Ru (#225), [100] tensile test at a constant confining pressure of 4 GPa, other stresses relaxed, stress and strain measured from the hydrostatically compressed state | r2SCAN | frequency of the softest non-translational phonon mode in a small supercell under 5% tensile strain (negative values denote imaginary modes) 2.60 THz
Si2Ti (#180), C40-type, [0001] tensile loading, transverse and shear stresses relaxed | r2SCAN (remark: past the first instability in r2SCAN) | frequency of the softest non-translational phonon mode in a small supercell under 12.5% tensile strain (negative values denote imaginary modes) -1.95 THz | frequency of the softest non-translational phonon mode in a small supercell under 15% tensile strain (negative values denote imaginary modes) -3.76 THz | frequency of the softest non-translational phonon mode in a small supercell under 17.5% tensile strain (negative values denote imaginary modes) -5.03 THz
RuSi (#221), under uniaxial strain perpendicular to (100), in-plane lattice parameters fixed | r2SCAN (remark: run without spin, though a magnetic state lies lower at the highest stress) | frequency of the softest non-translational phonon mode in a small supercell under 6% tensile strain (negative values denote imaginary modes) 2.59 THz | frequency of the softest non-translational phonon mode in a small supercell under 9% tensile strain (negative values denote imaginary modes) 0.63 THz
Al3Zr (#139), D0₂₃, [110] uniaxial tensile stress, other stress components relaxed to zero | r2SCAN | frequency of the softest non-translational phonon mode in a small supercell under 15% tensile strain (negative values denote imaginary modes) 0.92 THz
Al3Sc (#221), L12, (110)[001] shear, remaining stress components relaxed to zero | r2SCAN | frequency of the softest non-translational phonon mode in a small supercell under 21% shear strain (negative values denote imaginary modes) 1.84 THz
AlAs (#216), under [221] uniaxial tensile stress | r2SCAN | frequency of the softest non-translational phonon mode in a small supercell under 17.5% tensile strain (negative values denote imaginary modes) 2.49 THz
BP (#216), under [100] uniaxial tensile stress | r2SCAN (remark: past the first instability in r2SCAN) | frequency of the softest non-translational phonon mode in a small supercell under 30% tensile strain (negative values denote imaginary modes) 1.99 THz
SZn (#216), under (111)[11-2] shear, all other stress components relaxed | r2SCAN | frequency of the softest non-translational phonon mode in a small supercell under 49% shear strain (negative values denote imaginary modes) 1.69 THz